First-principles data

DFT (r2SCAN) run on Re diffusion along the Σ11 (113)[1-10] symmetric tilt grain boundary in fcc Ir (remark: this method missed its lab check; not relaxed in its magnetic state) finished: segregation energy from its most stable site in bulk Ir (negative if bound) = -0.05 eV